Computed values

Pb₅SnS₆ [No. 12], (010) facet, t_film = 12.5 Å by vdW-DF3-opt1 (remark: doubtful: it includes the strain energy of another functional's geometry) => surface energy 0.51 J/m²
Ba6Mg2In [Fmmm], (010) surface, 14.9 Å film by PET-MAD-S 1.6 (machine-learned potential) => surface energy 0.23 J/m²
Ni₃Cu₅In₄ [No. 164], (101̄0) facet, t_film = 7.4 Å by PBEsol => surface energy 1.29 J/m²
ordered Hg₀.₄Zn₀.₆Te [No. 160], (112̄0) facet, t_film = 8.8 Å by r²SCAN => surface energy 0.20 J/m²
Pt₂AuAg₃ [No. 164], (0001) facet, t_film = 14.1 Å by PBEsol => surface energy 1.15 J/m²
BaLa₂Pt [No. 166], (112̄0) facet, t_film = 8.4 Å by HSE06 (remark: doubtful: it includes the strain energy of another functional's geometry) => surface energy 0.66 J/m²
RbZnP [P-6m2], (11-20) surface, 6.1 Å film by PBEsol => surface energy 0.51 J/m²
Hf₃MoRu₂ [No. 123], (110) facet, t_film = 9.1 Å by r²SCAN => surface energy 2.51 J/m²
Mn₃Fe₂Co₂ [No. 166], (112̄0) facet, t_film = 3.6 Å by MEAM (force field) => surface energy 1.91 J/m²
LaMn₃Ge₂ [No. 194], (101̄0) facet, t_film = 7.0 Å by PET-OMat-S (machine-learned potential) => surface energy 1.31 J/m²
ordered Ba₀.₇₅Ca₀.₂₅ [No. 123], (110) facet, t_film = 6.8 Å by r²SCAN+SOC => surface energy 0.34 J/m²
Ti₄SnC₂P [No. 187], (112̄0) facet, t_film = 4.7 Å by PET-OMat-S (machine-learned potential) => surface energy 2.10 J/m²